Simulation summary

Task: estimate the DFT-PBE result for YbSi (space group Cmcm) (+2% biaxial strain parallel to (100)).
Answer: distance from Yb to its farthest first-shell neighbor 3.954 angstrom and ε_zz (z normal to the (100) plane) -1.297 %